Computed values

compound & symmetry & system & theory & remark & result \\
\hline
chalcopyrite copper aluminum sulfide & I-42d & electron carriers & PBEsol on HSE06 bands & - & 300 K drift mobility 360 cm²/(V s); weighted mobility μ_w at room temperature 150 cm²/(V s); diffusivity D (T = 300 K) 9.3 cm²/s; momentum relaxation time at room temperature 75 fs; acoustic-mode share of the electrical resistance to the nearest 5 per cent 5; conductivity effective mass m*_c at room temperature 0.37 m_e \\
Zn2PN3 & Cmc21 & p-type transport & PBEsol on HSE06 bands & Along at least one direction, the mobility isn't converged & 300 K drift mobility 71 cm²/(V s); weighted mobility μ_w at room temperature 140 cm²/(V s); diffusivity D (T = 300 K) 1.8 cm²/s; momentum relaxation time at room temperature 36 fs; conductivity effective mass m*_c at room temperature 0.89 m_e; all-valley density-of-states mass m_DOS at room temperature 1.5 m_e \\